Calculated properties

rhombohedral NaBaSc(BO3)2 [R-3] by r2SCAN => unsigned quadrupole coupling constant (QCC) of Ba 56.6 MHz, highest pure quadrupole resonance frequency of barium 28.3 MHz
Cu2(CH4N2S)(CN)2 [P21] by r2SCAN => elastic constant C11 23.7 GPa, elastic constant C12 10.8 GPa, elastic constant C13 13.8 GPa, elastic constant C22 45.6 GPa, elastic constant C23 26.9 GPa, elastic constant C33 44.7 GPa